gas-phase dissociation HfF(NMe2)⁺ → HfF + NMe2⁺ | ωB97M-V//ωB97X-D3(BJ) (remark: not checked against measurements; a ground state's spin is unsure; the ion is taken intact, though it has a lower isomer) | energy change on dissociation at 0 K 6.05 eV
gas-phase dissociation SiH(OMe)⁺ → SiH + OCH3⁺ (rearranged) | ωB97M-V//ωB97X-D3(BJ) (remark: not checked against measurements) | energy change on dissociation at 0 K 3.41 eV
gas-phase dissociation RhCp(C2H4)2⁺ → RhCp(C2H4) + C2H4⁺ | ωB97M-V//ωB97X-D3(BJ) (remark: not checked against measurements) | energy change on dissociation at 0 K 5.04 eV
gas-phase dissociation GaMeI⁺ → GaI + CH3⁺ | ωB97M-V//ωB97X-D3(BJ) (remark: not checked against measurements) | energy change on dissociation at 0 K 3.94 eV
N⁺ + OH dissociation channel of gaseous N(OH)⁺ | ωB97M-V//ωB97X-D3(BJ) (remark: not checked against measurements) | energy change on dissociation at 0 K 7.92 eV
gas-phase dissociation SiCl2(NHtBu)⁺ → SiCl(NHtBu)⁺ + Cl | ωB97M-V//ωB97X-D3(BJ) (remark: not checked against measurements) | energy change on dissociation at 0 K 4.55 eV
gas-phase dissociation PhSH⁺ → C6H5S (SMILES [S]c1ccccc1) + H⁺, parent molecule: benzenethiol | ωB97M-V//ωB97X-D3(BJ) (remark: not checked against measurements) | energy change on dissociation at 0 K 8.64 eV
reaction WCl$_2$(NH$_2$)⁺(g) → WCl(NH$_2$)⁺(g) + Cl(g) | ωB97M-V//ωB97X-D3(BJ) (remark: not checked against measurements; a ground state's spin is unsure) | energy change on dissociation at 0 K 4.23 eV
GaF$_2$(OH)⁺ → GaF$_2$⁺ + OH (gas phase) | ωB97M-V//ωB97X-D3(BJ) (remark: not checked against measurements) | energy change on dissociation at 0 K 1.56 eV
rearranged MoCl$_5$(NH$_2$)⁺ → MoCl$_4$(NH$_2$)⁺ + Cl (gas phase) | ωB97M-V//ωB97X-D3(BJ) (remark: not checked against measurements) | energy change on dissociation at 0 K 1.61 eV
BiH⁻(g) → Bi⁻(g) + H(g) | ωB97M-V//ωB97X-D3(BJ) (remark: not checked against measurements) | energy change on dissociation at 0 K 2.37 eV
the gas-phase dissociation SiH3Cl⁻ → SiH3⁻ + Cl | ωB97M-V//ωB97X-D3(BJ) (remark: not checked against measurements; the ion is at best metastable) | energy change on dissociation at 0 K 2.91 eV
gas-phase dissociation Pd(OAc)2⁻ → Pd(OAc)⁻ (rearranged) + OAc | ωB97M-V//ωB97X-D3(BJ) (remark: not checked against measurements) | energy change on dissociation at 0 K 4.20 eV
the gas-phase dissociation WPhF5⁺ (rearranged) → WF5 + Ph⁺ | ωB97M-V//ωB97X-D3(BJ) (remark: not checked against measurements) | energy change on dissociation at 0 K 1.42 eV
gas-phase dissociation Ru(CO)4(NMe3)⁺ → Ru(CO)4⁺ + NMe3 | ωB97M-V//ωB97X-D3(BJ) (remark: not checked against measurements; far from the other functionals) | energy change on dissociation at 0 K 1.66 eV
gas-phase dissociation GeMe2Et⁻ → GeMe2 + C2H5⁻ | ωB97M-V//ωB97X-D3(BJ) (remark: not checked against measurements; a structure keeps a stray imaginary mode) | energy change on dissociation at 0 K 3.34 eV
reaction FeF$_3$⁺(g) → FeF$_2$⁺(g) + F(g) | ωB97M-V//ωB97X-D3(BJ) (remark: not checked against measurements) | energy change on dissociation at 0 K 1.56 eV
reaction ReO$_3$Br⁺(g) → ReO$_2$Br⁺(g) + O(g) | ωB97M-V//ωB97X-D3(BJ) (remark: not checked against measurements) | energy change on dissociation at 0 K 3.63 eV
SbOBr$_3$⁺ → Br⁺ + SbOBr$_2$ in the gas phase | ωB97M-V//ωB97X-D3(BJ) (remark: not checked against measurements) | energy change on dissociation at 0 K 4.02 eV
gas-phase reaction SiBr$_2$I$_2$⁻ → SiBrI$_2$⁻ + Br | ωB97M-V//ωB97X-D3(BJ) (remark: not checked against measurements) | energy change on dissociation at 0 K 1.95 eV
gas-phase dissociation La(OMe)⁺ → La + OCH3⁺ (rearranged) | ωB97M-V//ωB97X-D3(BJ) (remark: not checked against measurements; an atom's spin-orbit lowering may be too small) | energy change on dissociation at 0 K 6.80 eV
GeClBr$_2$⁺ → Cl⁺ + GeBr$_2$ in the gas phase | ωB97M-V//ωB97X-D3(BJ) (remark: not checked against measurements) | energy change on dissociation at 0 K 6.75 eV
gas-phase reaction IrO$_2$⁻ → IrO⁻ + O | ωB97M-V//ωB97X-D3(BJ) (remark: not checked against measurements) | energy change on dissociation at 0 K 6.84 eV
gas-phase dissociation HfCl3(OSiMe3)⁻ → HfCl2(OSiMe3) + Cl⁻ | ωB97M-V//ωB97X-D3(BJ) (remark: not checked against measurements) | energy change on dissociation at 0 K 2.46 eV
PH⁻(g) → P⁻(g) + H(g) | ωB97M-V//ωB97X-D3(BJ) (remark: not checked against measurements) | energy change on dissociation at 0 K 3.34 eV
reaction SiCl(NCO)⁺(g) → Si(NCO)⁺(g) + Cl(g) | ωB97M-V//ωB97X-D3(BJ) (remark: not checked against measurements) | energy change on dissociation at 0 K 1.89 eV
gas-phase dissociation HfMe(NMe2)2⁺ → HfMe(NMe2)⁺ + NMe2 | ωB97M-V//ωB97X-D3(BJ) (remark: not checked against measurements) | energy change on dissociation at 0 K 4.42 eV
the gas-phase dissociation AlH3(NEtMe2)⁺ → AlH2(NEtMe2) + H⁺ | ωB97M-V//ωB97X-D3(BJ) (remark: not checked against measurements) | energy change on dissociation at 0 K 8.84 eV
gas-phase formation of CO⁺ from Au(CO)⁺ by elimination of atomic Au | ωB97M-V//ωB97X-D3(BJ) (remark: not checked against measurements) | energy change on dissociation at 0 K 7.33 eV
gas-phase dissociation PGMEA⁺ (rearranged) → CH3OCH2CH(O)CH3 + CH3CO⁺, parent molecule: 1-methoxy-2-propyl acetate | ωB97M-V//ωB97X-D3(BJ) (remark: not checked against measurements) | energy change on dissociation at 0 K 2.84 eV
[CHClBr$_2$]⁻ (loose complex) → Cl⁻ + CHBr$_2$ in the gas phase | ωB97M-V//ωB97X-D3(BJ) (remark: not checked against measurements) | energy change on dissociation at 0 K 0.88 eV
gas-phase dissociation InF3(OMe2)⁻ (in loosely held pieces) → InF2(OMe2) + F⁻ | ωB97M-V//ωB97X-D3(BJ) (remark: not checked against measurements) | energy change on dissociation at 0 K 2.96 eV